Computed values

Within r²SCAN, CmFeAsO (P4/nmm) is found to have a distance to the next valence band of its spin of 0.87 eV.
Within r2SCAN+U, monoclinic Bi2MgMnO6 (P21/c) is found to have a distance to the next valence band of its spin of 0.16 eV.
Within r²SCAN, trigonal CaGeIrO6 (P-31c) is found to have a distance to the next valence band of its spin of 0.00 eV.
Within r2SCAN+rVV10, tetragonal NaPu2Cl6 (P42/mnm) is found to have a distance to the next valence band of its spin of 0.00 eV.
orthorhombic CuCrSnSe4 (Imma) was studied in r²SCAN, where its distance to the next valence band of its spin equals 0.00 eV.
Sr4MgFe2O6S2 (P-4m2) was studied in r²SCAN, where its distance to the next valence band of its spin equals 0.00 eV.
Within r2SCAN+rVV10, 3R-niobium(IV) sulfide is found to have a distance to the next valence band of its spin of 0.13 eV.
Within r2SCAN+U, Sr3MnTiO7 (I4mm) is found to have a distance to the next valence band of its spin of 0.00 eV.
monoclinic BaCo2(PO4)2 (P21/c) was studied in r2SCAN+U, where its distance to the next valence band of its spin equals 0.00 eV.
trigonal BaGaIrO6 (P312) was studied in r²SCAN, where its distance to the next valence band of its spin equals 0.01 eV.
Within r2SCAN+U, triclinic CuMn2(AsO4)2 (P-1) is found to have a distance to the next valence band of its spin of 0.05 eV.
Within r2SCAN+U+rVV10, trigonal TlZnCrCl6 (P312) is found to have a distance to the next valence band of its spin of 0.00 eV.
Within r²SCAN, monoclinic EuI2·2H2O (C2/c) is found to have a distance to the next valence band of its spin of 0.00 eV and a distance to the valence top of the other spin of 2.46 eV.
triclinic C4H8CuO6 (P-1) was studied in r2SCAN+rVV10, where its distance to the next valence band of its spin equals 0.00 eV.
AgPbFeF6 (P42nm) was studied in r2SCAN+U, where its distance to the next valence band of its spin equals 0.00 eV.
6H-perovskite Ba3ZnRu2O9 was studied in r²SCAN, where its distance to the next valence band of its spin equals 0.00 eV.
Within r2SCAN+U+rVV10, triclinic Tl3MnBr6 (P-1) is found to have a distance to the next valence band of its spin of 0.05 eV.
Ba4NpZr3O12 (Im-3m) was studied in r²SCAN, where its distance to the next valence band of its spin equals 0.00 eV.
orthorhombic MgCo2Mn2O8 (Imm2) was studied in r2SCAN+U, where its distance to the next valence band of its spin equals 0.06 eV.
monoclinic CuMg(SeO3)2 (C2/m) was studied in r²SCAN, where its distance to the next valence band of its spin equals 0.14 eV.
monoclinic Li2Ca3PuO6 (C2/m) was studied in r²SCAN, where its distance to the next valence band of its spin equals 0.12 eV.
Within r2SCAN+U, trigonal Rb3PbMn2F9 (P-3m1) is found to have a distance to the next valence band of its spin of 0.21 eV.
Within r2SCAN+rVV10, orthorhombic Sm2USe5 (Pnma) is found to have a distance to the next valence band of its spin of 0.24 eV.
Within r²SCAN, hexagonal RbCr3S3 (P63/m) is found to have a distance to the next valence band of its spin of 0.00 eV.
NaLiPuCl5 (C2/c) was studied in r2SCAN+rVV10, where its distance to the next valence band of its spin equals 0.00 eV and its distance to the valence top of the other spin equals 2.54 eV.
Within r2SCAN+U, monoclinic RbCeSn2Cl8 (C2/m) is found to have a distance to the next valence band of its spin of 0.78 eV and a distance to the valence top of the other spin of 0.76 eV.
Within r2SCAN+U+rVV10, RbCo2ScBr8 (C2/m) is found to have a distance to the next valence band of its spin of 0.02 eV.
Cs3Hg2NiF9 (P-3m1) was studied in r2SCAN+U, where its distance to the next valence band of its spin equals 0.19 eV.
Within r²SCAN, Ag2NiVS4 (P-42m) is found to have a distance to the next valence band of its spin of 0.17 eV.
Within r²SCAN, double perovskite Sr2ScReO6 is found to have a distance to the next valence band of its spin of 0.00 eV.
Within r2SCAN+U, AlVAsO6 (P42nm) is found to have a distance to the next valence band of its spin of 0.05 eV.
Within r2SCAN+U, orthorhombic Mn2P4O13 (C2221) is found to have a distance to the next valence band of its spin of 0.00 eV.